DFT results

According to rev-vdW-DF2, CH₂* → CH* + H* on the Al-terminated Ni₂Al₃(10-11) surface (remark: this method missed its lab check) has a forward activation barrier from the adsorbed reactant of 1.22 eV.
According to r²SCAN+rVV10//rev-vdW-DF2, SiH₃CH₃(a) → CH₃(a) + SiH₃(a), CoSi₂(110), Co/Si termination (remark: the same calculation in rev-vdW-DF2 missed its lab check; it probably has a faster way to split; only an estimate, as no saddle converged) has a forward activation barrier from the adsorbed reactant of 0.58 eV and a transition-state level on the energy profile, with the gas-phase reactant as zero of 0.23 eV.
At the optB88-vdW//rev-vdW-DF2 level, the reaction MoH2Cp2* → MoH2(cyclo[CCHCHCHCH])(Cp)* + H* on Si-terminated tetragonal MoSi2(112) precovered with 7.3 H per nm² (cell cross-section 1.65 nm^2) (remark: the same calculation in rev-vdW-DF2 missed its lab check on clean surfaces' barriers; the surface itself rearranges) shows a forward activation barrier from the adsorbed reactant of 1.27 eV.
At the rev-vdW-DF2 level, the elementary step CH₃CCH₂* → CH₂CCH₂* + H* at the Hf/N-terminated (100) surface of HfN (remark: this method missed its lab check) shows a forward activation barrier from the adsorbed reactant of 0.89 eV.
According to RPBE//rev-vdW-DF2, Si₂H₆* dissociation to SiH₃SiH₂* + H* over Si-precovered, Si-terminated Mo₃Si(110) (8.9 adatoms/nm²) (cell cross-section 1.35 nm^2) (remark: the reactant is unbound in this method, so this means little) has a forward activation barrier from the adsorbed reactant of 0.50 eV.
At the rev-vdW-DF2 level, AlH(CH₃)₂* → AlH(CH₃)* + CH₃* on CH₃-precovered (7.9 nm⁻²) Al/Rh-terminated RhAl(110) (cell cross-section 1.01 nm^2) (remark: this method missed its lab check on clean surfaces' barriers; the surface itself rearranges; the layer rearranges into a higher form than its reference, and a lower one may exist) shows a forward activation barrier from the adsorbed reactant of 1.29 eV, a reverse activation energy relative to the separately adsorbed products of 1.05 eV and a transition-state level on the energy profile, with the gas-phase reactant as zero of 0.79 eV.
At the optB88-vdW//rev-vdW-DF2 level, the reaction CH3C(CH)OH* → CH3C(C)OH* + H* on Ir(100) (remark: the same calculation in rev-vdW-DF2 missed its lab check) shows a forward activation barrier from the adsorbed reactant of 0.70 eV.
According to optB88-vdW//rev-vdW-DF2, Ti(CH₃)Cl₃* → Ti(CH₂)Cl₃* + H* on the Al-terminated Al₃Ti(110) surface (remark: the same calculation in rev-vdW-DF2 missed its lab check) has a forward activation barrier from the adsorbed reactant of 1.31 eV and a transition-state level on the energy profile, with the gas-phase reactant as zero of -0.94 eV.
According to RPBE//rev-vdW-DF2, the reaction SiH3Cl* → SiH2Cl* + H* on Si-terminated C54-TiSi2(111) precovered with 3.9 (Cp) per nm² (1.82 nm² cell) (remark: the layer has a lower arrangement that the search missed; the barrier may be too high, as the path starts above the reactants' lowest state; the path may rise further; only an estimate, as no saddle converged; the reactant is unbound in this method, so this means little) has a forward activation barrier from the adsorbed reactant of 1.07 eV.
According to r²SCAN+rVV10//rev-vdW-DF2, the reaction Al(CH3)3* → Al(CH3)2* + CH3* on Al-terminated RuAl(100) precovered with 1.2 (EtCp) per nm² (cell cross-section 1.61 nm^2) (remark: the same calculation in rev-vdW-DF2 missed its lab check on clean surfaces' barriers; the barrier may be too high, as the path starts above the reactants' lowest state; the saddle has no imaginary mode on a rigid slab; the layer rearranges into a higher form than its reference, and a lower one may exist; the search may have missed a lower arrangement of the layer) has a forward activation barrier from the adsorbed reactant of 0.73 eV and a transition-state level on the energy profile, with the gas-phase reactant as zero of -0.73 eV.
At the rev-vdW-DF2 level, the reaction Pt(CH3)3(Cp)* → Pt(CH3)2(Cp)* + CH3* on Si-terminated PtSi(011) (axes b < a < c) precovered with 15.8 Si per nm² (cell cross-section 1.58 nm^2) (remark: this method missed its lab check on clean surfaces' barriers; the surface itself rearranges; the search may have missed a lower arrangement of the layer) shows a forward activation barrier from the adsorbed reactant of 0.81 eV and a transition-state level on the energy profile, with the gas-phase reactant as zero of 0.18 eV.
At the RPBE//rev-vdW-DF2 level, the reaction Mo((CH₃)₃CN)2(N(CH₃)₂)2* → Mo((CH₃)₃CN)2(CH₃NCH₂)(N(CH₃)₂)* + H* on Mo(110) precovered with 14.3 Zn per nm² (cell cross-section 1.75 nm^2) (remark: the reactant is unbound in this method, so this means little) shows a forward activation barrier from the adsorbed reactant of 1.35 eV.
At the RPBE//rev-vdW-DF2 level, the reaction CH3NH2* → CH3NH* + H* on Al/Cu-terminated η2-CuAl(001) (axes b < c < a) shows a forward activation barrier from the adsorbed reactant of 1.10 eV and a transition-state level on the energy profile, with the gas-phase reactant as zero of 0.30 eV.
According to rev-vdW-DF2, Si₂Cl₆* → 2 SiCl₃* on Si-terminated NbSi₂(10-12) with 13.7 nm⁻² of preadsorbed Si (cell cross-section 1.53 nm^2) (remark: this method missed its lab check on clean surfaces' barriers; the layer has a lower arrangement that the search missed; DFT didn't follow the whole path) has a forward activation barrier from the adsorbed reactant of 0.64 eV and a transition-state level on the energy profile, with the gas-phase reactant as zero of 0.03 eV.
According to rev-vdW-DF2, decomposition of Ir(C₂H₄)* to Ir* + C₂H₄* on Al/Ir-terminated IrAl(110) pre-dosed with 5.9 AlCl per nm² (cell cross-section 1.02 nm^2) (remark: this method missed its lab check on clean surfaces' barriers; the layer rearranges into a higher form than its reference, and a lower one may exist; only an estimate, as no saddle converged) has a forward activation barrier from the adsorbed reactant of 2.06 eV.
At the rev-vdW-DF2 level, the reaction Si2H6* → 2 SiH3* on Ni-terminated δ-Ni2Si(100) (axes b < a < c) precovered with 2.9 CH2CHCH2 per nm² (cell cross-section 1.05 nm^2) (remark: this method missed its lab check on clean surfaces' barriers; the layer rearranges into a higher form than its reference, and a lower one may exist; it may split as it lands; only an estimate, as no saddle converged) shows a forward activation barrier from the adsorbed reactant of 0.77 eV.
According to r²SCAN+rVV10//rev-vdW-DF2, the reaction hfac* → CF3C(O)CC(CF3)O* + H* on Al/Cu-terminated θ-CuAl2(101) (hfac: hexafluoroacetylacetonate) (remark: the same calculation in rev-vdW-DF2 missed its lab check; the surface itself rearranges) has a forward activation barrier from the adsorbed reactant of 1.52 eV.
At the RPBE//rev-vdW-DF2 level, COOH* → CO₂* + H* on Rh(100) shows a forward activation barrier from the adsorbed reactant of 0.91 eV.
At the optB88-vdW//rev-vdW-DF2 level, the reaction CH3NCHC(CH2)O* → CH3NCH* + CH2CO* on Ni/Si-terminated NiSi(010) (axes b < a < c) (remark: the same calculation in rev-vdW-DF2 missed its lab check) shows a forward activation barrier from the adsorbed reactant of 1.24 eV.
At the rev-vdW-DF2 level, bond scission in SiBr₂I* yielding SiBr₂* + I* on Si-terminated HfSi(210) (axes chosen so that b < c < a) (remark: this method missed its lab check) shows a forward activation barrier from the adsorbed reactant of 0.05 eV.
At the optB88-vdW//rev-vdW-DF2 level, the reaction Ru(cymene)(tmm)* → Ru(CH2C(CH)CH2)(cymene)* + H* on Ru(0001) precovered with 7.5 O per nm² (1.59 nm² cell, cymene: p-cymene, tmm: trimethylenemethane) (remark: the same calculation in rev-vdW-DF2 missed its lab check on clean surfaces' barriers) shows a forward activation barrier from the adsorbed reactant of 0.59 eV.
According to rev-vdW-DF2, the formation of ring-opened SiOCH(CH₂N(CH₃)₂)(CH₃)* from cyclo[CH(CH₃)CH₂N(CH₃)₂SiO]* on Ni(111) (remark: this method missed its lab check; the surface itself rearranges; further bonds break past the saddle) has a forward activation barrier from the adsorbed reactant of 2.51 eV.
According to RPBE//rev-vdW-DF2, MoO₂* → MoO* + O* on the Si-terminated Mo₅Si₃(110) surface (remark: the saddle has no imaginary mode on a rigid slab) has a forward activation barrier from the adsorbed reactant of 0.22 eV.
At the RPBE//rev-vdW-DF2 level, the reaction Al(CH3CH(CH2)CH3)2(dmap)* → Al(CH3CH(CH2)CH3)2* + dmap* on Al-terminated NiAl(100) (dmap: 1-dimethylamino-2-propoxide) shows a forward activation barrier from the adsorbed reactant of 0.29 eV and a transition-state level on the energy profile, with the gas-phase reactant as zero of -0.05 eV.